Q: What does LDA give for W2Ta2Se3Te5 in P3m1 (remark: doubtful: it includes the strain energy of another functional's geometry)?
A: The formation energy is -0.38 eV/atom.

Q: What does PET-MAD-S 1.6 (machine-learned potential) give for VNbTi2Si4 in Pmmm?
A: The formation energy is -0.41 eV/atom.